Computed values

According to HISS, a Si vacancy near the SiO2/Si0.75Ge0.25(110) interface (Si0.75Ge0.25 strained to Si) (in Si0.75Ge0.25, 8.7 Å from interface 1, bonded to 4 Si atoms) (remark: one site in one model; one charge is only metastable; the defect moves or rebonds away from this site; a nearby site is lower; a lower state of another sort isn't counted; its rebonding leaves an atom further out short of a bond; not converged with the cell's size; the same calculation in HSE06 missed its lab check) has an ε(-2/-3) − E_VBM, Si0.75Ge0.25 of 1.22 eV.